DFT results

compound & symmetry & method & result \\
\hline
intermetallic Ca2La2Ir & P4/mmm & r2SCAN & imaginary part of the interband dielectric function at 0.5 eV 42; imaginary part of the interband dielectric function at 0.75 eV 32; imaginary part of the interband dielectric function at 1 eV 30; imaginary part of the interband dielectric function at 1.25 eV 26; imaginary part of the interband dielectric function at 1.5 eV 19; imaginary part of the interband dielectric function at 2 eV 16 \\
YMgPd2Ga2 & P-3m1 & r2SCAN & imaginary part of the interband dielectric function at 3 eV 6.6; imaginary part of the interband dielectric function at 5 eV 6.8 \\